Calculated properties

Compound	System	Functional	Remark	Mean formation energy per adsorbate (0.8 per nm², against Ni(s), CH4(g) and H2(g)) [eV]	Mean formation energy per adsorbate (1.7 per nm², against Ni(s), CH4(g) and H2(g)) [eV]	Mean formation energy per adsorbate (2.5 per nm², against Ni(s), CH4(g) and H2(g)) [eV]	Mean formation energy per adsorbate (3.3 per nm², against Ni(s), CH4(g) and H2(g)) [eV]	Mean formation energy per adsorbate (4.1 per nm², against Ni(s), CH4(g) and H2(g)) [eV]
adlayer of NiCp on Al-terminated Ni2Al3(10-11)	1.21 nm² surface supercell	r2SCAN+rVV10//rev-vdW-DF2	not checked against measurements	4.11	4.12	4.25	4.55	5.18